Te on Sb's site at the antiphase boundary on (110) in GaSb (F-43m) (charge +1) was studied in PBEsol on rescaled r2SCAN geometries (VASP) (remark: not checked against measurements), where its segregation energy at the site closest to the fault plane (negative = bound) equals 0.207 eV and its segregation energy at the lowest-energy site near the fault (negative = bound) equals -0.022 eV.
Within ωB97M-V//r2SCAN+rVV10, bis(ethylcyclopentadienyl)ruthenium adsorbed on a full inhibitor layer of butyl(dimethylamino)dimethylsilane (bound by SiMe2(nBu)(NMe2) + H* → SiC6H15* + C2H7N; 2.1 per nm²) on amorphous SiO<sub>2</sub> surface with an OH density of 4.1 nm⁻² (1.45 nm² supercell) (remark: not checked against measurements; one patch of a glass that a learned potential made; the slab has a lower form) is found to have a molecular adsorption energy, E(surface + molecule) − E(surface) − E(molecule) of -0.86 eV.
Within transition-state theory on HSE06-D3(BJ)//r2SCAN+rVV10 with a ωB97M-V cluster correction, the etch step (*N)2(*NH)Sn(NH2) + HF(g) + H2O(g) → (*N)2(*NH)SnF + H2O(g) + NH3(g) (HF replacing NH2, with H2O as the proton's relay; Sn in place of the reacting Si atom) on β-Si3N4(0001) with 6.0 NH2 and 6.0 NH per nm² (1.50 nm² cell) (remark: r2SCAN+rVV10 missed its lab check on barriers; the products lie above the transition state) is found to have a log10 of the rate constant of crossing the barrier in s⁻¹ (from an intermediate, 25 °C) of 6.8, a log10 of the rate constant of crossing the barrier in s⁻¹ (from an intermediate, 250 °C) of 9.3 and a log10 of the rate constant of crossing the barrier in s⁻¹ (from an intermediate, 600 °C) of 10.6.
Within TASK, an O vacancy with added H near the interface of HfO2/SiO2 on Si0.75Ge0.25(001) strained to Si (a-SiO<sub>2</sub> region, distance d = 0.1 Å from interface 1, SiO<sub>2</sub> on the top Si<sub>0.75</sub>Ge<sub>0.25</sub>(001) face) (remark: one site in one model; shallow levels aren't counted) is found to have an equilibrium charge state with E<sub>F</sub> = E<sub>VBM</sub> of Si<sub>0.75</sub>Ge<sub>0.25</sub> of 1 e and a stable charge state at the CBM of Si<sub>0.75</sub>Ge<sub>0.25</sub> of -1 e.
Within RPBE//rev-vdW-DF2, the reaction Ru(hfac)* → Ru* + hfac* on Ru(0001) (hfac: hexafluoroacetylacetonate) (remark: an earlier saddle may be higher) is found to have an activation energy from the adsorbed reactant of 0.20 eV.
The etch step *Nb + *Cl → NbCl(g) (the Nb is an adatom, and takes Cl from the terrace) on Nb(110) with 0.8 Cl/nm² on the terrace (1.23 nm² surface cell) was studied in RPBE//r2SCAN+rVV10 (remark: not checked against measurements; the open-shell product is less sure; the saddle may be that of another motion), where its max_(i<j) (E<sub>j</sub> − E<sub>i</sub>) along the reaction path, including desorption equals 4.82 eV.
Tetrakis(dimethylamido)hafnium adsorbed on a full inhibitor layer of butylphosphonic acid (bound by BuPO3H2 + H* → PC4H10O3* + H2; 5.1 per nm²) on Si(100) (2×1) reconstructed surface with every dimer atom capped by one H (1.18 nm² supercell) was studied in transition-state theory on r2SCAN+rVV10 (remark: not checked against measurements; with estimated vibrations), where its Arrhenius activation energy of molecular desorption at 250 °C equals 0.74 eV, its base-10 logarithm of the Arrhenius A factor for non-dissociative desorption in s⁻¹ at 250 °C equals 19.1, its base-10 logarithm of the rate constant for desorption of the intact molecule in s⁻¹ at 150 °C equals 10.3 and its base-10 logarithm of the rate constant for desorption of the intact molecule in s⁻¹ at 250 °C equals 12.0.
Within a collision-limit estimate on PBE0-D3(BJ), the gas-phase reaction TaF4(OSiMe3) → TaF4 + OSiMe3 (remark: not checked against measurements) is found to have a log10 of the upper limit to the high-pressure-limit rate constant (s⁻¹) at 200 °C of -37.3, a log10 of the upper limit to the high-pressure-limit rate constant (s⁻¹) at 300 °C of -27.4 and a log10 of the upper limit to the high-pressure-limit rate constant (s⁻¹) at 400 °C of -20.5.
the gas-phase dissociation Ti(vinyl)(OMe)3 → Ti(vinyl)(OMe)2 + OCH3 was studied in ωB97M-V//ωB97X-D3(BJ) (remark: not checked against measurements), where its dissociation energy at 0 K equals 4.10 eV.
The reaction Ru(cymene)(chd) → Ru(chd)* + cymene* (Ru(cymene)(chd) = (1,3-cyclohexadiene)(p-cymene)ruthenium) on clean (001) surface of C54-TiSi<sub>2</sub> (1.57 nm² supercell, gas pressure 10 Pa) was studied in transition-state theory on r2SCAN+rVV10 (remark: this method missed its lab check on sticking probabilities; a higher saddle may lie on the way; a lower path may exist; other bonds change too; the adsorbed molecule has a nearly broken bond; the saddle covers only part of the step; the saddle may be that of another motion; the slab has a lower form; with estimated vibrations), where its log₁₀ of the Arrhenius prefactor for the surface reaction starting from the adsorbed state, in s⁻¹, at 250 °C equals 13.1 and its log10(k/s⁻¹) from the adsorbed state at 250 °C equals 4.7.
Zr(NMe2)4 adsorbed on Si0.5Ge0.5(100), with OH on each dimer's Si and H on its Ge, on alternate sides of the row (coverage 0.82 per nm², reacted: ZrC8H25N4 (with H from the surface, on O)) was studied in r2SCAN+rVV10 (remark: not checked against measurements; one random arrangement of the alloy; other products may be lower), where its reactive chemisorption energy, gas-phase reference (negative = exothermic) equals -2.43 eV.
SiH<sub>3</sub>I* on Si-terminated CoSi<sub>2</sub>(111) was studied in optB88-vdW//rev-vdW-DF2 (remark: the same calculation in rev-vdW-DF2 missed its lab check on binding energies), where its harmonic ΔG<sub>ads</sub> at 200 °C, 10 Pa equals 0.69 eV, its harmonic ΔG<sub>ads</sub> at 300 °C, 10 Pa equals 0.92 eV and its harmonic ΔG<sub>ads</sub> at 400 °C, 10 Pa equals 1.14 eV.
the bond-breaking step that turns adsorbed AlH(CH<sub>3</sub>) into adsorbed Al(CH<sub>3</sub>) plus hydrogen adatom on Al/Ni-terminated NiAl(110) was studied in RPBE//rev-vdW-DF2, where its activation energy from the adsorbed reactant equals 0.10 eV.
The 8 Ga atoms in amorphous mixed oxide of indium, gallium and zinc in the atomic proportions 5:1:3 (non-defective cell, melt-quench realization 2) was studied in DFT (r2SCAN) (remark: such values missed their lab check; a learned potential made the glass), where its average absolute nuclear quadrupole coupling constant C_Q of ⁷¹Ga across all sites equals 14.6 MHz.
Within r2SCAN+rVV10, Hf<sub>0.5</sub>Zr<sub>0.5</sub>O<sub>2</sub> (polar orthorhombic, Pca2_1) co-doped with Al on 6.25% and Si on 3.12% of cation sites, with charge-compensating vacancies on 1.56% of the O sublattice (fully relaxed, one Zr<sub>15</sub>Hf<sub>14</sub>Al<sub>2</sub>SiO<sub>63</sub> SQS, uniform shift-across (SA) switching path through Pbcm, O passing through the cation planes) (remark: not checked against measurements; the polar phase is strongly distorted) is found to have a ferroelectric switching energy barrier of 156.9 meV per formula unit, an E<sub>reversed</sub> − E<sub>initial</sub> (dopants fixed in place) of 13.2 meV per formula unit and a ferroelectric polarization P<sub>s</sub> along c, half of the total reversal 2P_s of 82.1 μC/cm².
An O atom (bonded to 4 In; 2.88 Å from the defect) at an O vacancy (charge 0; the missing O was bonded to 3 In; nearest metals In at 1.7 Å, In at 1.8 Å, In at 2.8 Å, In at 3.3 Å and In at 3.7 Å) in amorphous In-Zn-O with In:Zn = 2:1 was studied in DFT (r2SCAN) (remark: not checked against measurements; a learned potential made the glass; with the core hole its sign may differ), where its O 1s binding energy shift without final-state effects, relative to the O average in the defect-free film equals 0.64 eV and its O 1s binding energy shift in the initial-state approximation, relative to the same atom without the defect equals -0.10 eV.
Within DFT (r2SCAN), an O atom (bonded to 3 In and 1 Zn; 3.91 Å from the defect) at interstitial H (charge +1; as a hydroxyl; nearest metals Ga at 2.5 Å, Ga at 2.5 Å, In at 2.6 Å, Ga at 2.7 Å and In at 3.1 Å) in amorphous In-Ga-Zn oxide (In:Ga:Zn = 2:2:1) (remark: not checked against measurements; a learned potential made the glass; without the cell's charged background, about 0.2 eV higher per unit of positive charge; with the core hole its sign may differ) is found to have an O 1s binding energy shift without final-state effects, relative to the O average in the defect-free film of 0.60 eV and an O 1s binding energy shift in the initial-state approximation, relative to the same atom without the defect of 0.14 eV.
the gas-phase reaction SiF(CH3)3 → SiF(CH2)(CH3)2 + H was studied in a collision-limit estimate on PBE0-D3(BJ) with Lindemann falloff (remark: not checked against measurements), where its log10 of an upper bound on the rate constant in s⁻¹ at 300 °C, in 100 Pa of N<sub>2</sub> equals -20.0.
Within DFT (r2SCAN), a Zn atom (bonded to 5 O; 2.69 Å from the defect) at interstitial H (charge -1; as a hydroxyl; nearest metals Ga at 2.4 Å, Zn at 2.4 Å, Zn at 2.6 Å, Zn at 2.7 Å and Zn at 2.9 Å) in amorphous mixed oxide of indium, gallium and zinc in the atomic proportions 2:1:2 (remark: such values missed their lab check; a learned potential made the glass; metals trap two of the electrons, and in HSE06 such forms are almost never as stable as charge +1; includes a lasting rearrangement of the glass) is found to have a ⁶⁷Zn quadrupolar coupling constant C_Q of -19.8 MHz and a quadrupolar asymmetry parameter η<sub>Q</sub> of 0.26.
A Cl<sub>i</sub> center in monoclinic Al<sub>7</sub>BN<sub>8</sub> (Cm) (atomically ordered alloy) was studied in DFT (r2SCAN) (remark: the guest may have taken a host atom's site), where its nearest-neighbour Cl–Al distance, charge state +2 equals 2.16 Å and its nearest-neighbour Cl–Al distance, charge state +1 equals 2.16 Å.
Interstitial Ru in anatase TiO2 (I41/amd) was studied in r2SCAN with HSE06 band edges (remark: a lower state may be missing; a further charge may be stable), where its maximum stable charge state, q<sub>max</sub> equals 6 e and its lowest charge state that is stable equals 0.00 e.
Within unimolecular rate theory on CCSD(T)//PBE0-D3(BJ), gaseous Rh(Me-amd)(CO)2 (10 Pa in 100 Pa of N2, Me-amd: N,N'-dimethylacetamidinate) (remark: the same calculation in ωB97M-V missed its lab check on main-group rates) is found to have a log10 of an upper bound on the summed rates of all one-step unimolecular decomposition channels in s⁻¹ at 100 °C of -11.8, a log10 of an upper bound on the summed rates of all one-step unimolecular decomposition channels in s⁻¹ at 200 °C of -5.5, a log10 of an upper bound on the summed rates of all one-step unimolecular decomposition channels in s⁻¹ at 300 °C of -1.4, a log10 of an upper bound on the summed rates of all one-step unimolecular decomposition channels in s⁻¹ at 400 °C of 1.5 and a T(k<sub>tot</sub>,upper = 0.01 s⁻¹) for one-step unimolecular decomposition of 280 °C.
the gas-phase dissociative electron attachment e⁻ + Si(CF3)F → Si(CF3)⁻ + F was studied in PBE0-D3(BJ)//ωB97X-D3(BJ) (remark: not checked against measurements), where its thermodynamic energy threshold E<sub>thr</sub> at 0 K equals 4.10 eV.
the gas-phase dissociative ionization e⁻ + Mg(OEt) → Mg + OEt⁺ (rearranged) + 2 e⁻ was studied in ωB97M-V//ωB97X-D3(BJ) (remark: not checked against measurements; unsure, as CCSD(T) disagrees), where its thermodynamic energy threshold E<sub>thr</sub> at 0 K equals 8.48 eV.